A surface Ti atom (bonded to 5 N, and to F of the adsorbate; 0.1 Å below the adsorbate-free surface's top heavy atom; one of 4 alike) beside intact adsorbed SiF4 on TiN(100) (clean surface) (surface coverage 0.86 nm⁻²) was studied in r2SCAN on r2SCAN+rVV10 geometries, where its Bader charge of Ti (ground state) equals 1.85 e and its Bader charge of Ti (with the core hole, counting its charge) equals 1.47 e. Within r2SCAN on r2SCAN+rVV10 geometries, a surface Ti atom (bonded to H and 8 Si, and to C and Mg of the adsorbate; level with the adsorbate-free surface's top heavy atom) beside intact adsorbed MgCp2 on TiSi₂(001) (Strukturbericht C54, clean surface) (surface coverage 0.64 nm⁻²) (remark: the thin slab distorts; the surface is metastable, as it has a lower form; partly dissociated, with a bond stretched by over 18%) is found to have a Bader charge of Ti (ground state) of 1.29 e and a Bader charge of Ti (with the core hole, counting its charge) of 0.88 e.